Calculated properties

wurtzite aluminum nitride, nearest-neighbor Ti(Al)–Sc(Al) pair, charge 0, spin 1/2, about Cs symmetry, nucleus: Al with 4 N at 1.87 to 1.89 Å, 3.23 Å from the atom with the most spin, mean of 2 alike
functional: r²SCAN on HSE06 geometries
remark: the isotropic part lacks core polarization
isotropic ²⁷Al hyperfine coupling a: 3.63 MHz
axial ²⁷Al hyperfine coupling b (A∥ = a + 2b): 0.53 MHz

corundum (alumina), nearest-neighbor Vac(O)–La(Al) pair, charge -1, spin 1/2, about C1 symmetry, nucleus: Al with 5 O at 1.82 to 2.06 Å, 2.76 Å from the atom with the most spin
functional: HSE06 hybrid DFT
remark: the isotropic part lacks core polarization
isotropic ²⁷Al hyperfine coupling a: 643 MHz
axial ²⁷Al hyperfine coupling b (A∥ = a + 2b): 28.1 MHz